Calculated properties

Within DFT (PBEsol), WNbRuNi (Pmmm, #47) is found to have a lowest ω_opt(Γ) (< 0 if imaginary) of 110.3 1/cm, an electron-phonon coupling strength λ of 0.511 and an electron mean free path at 300 K of 6.090 nm.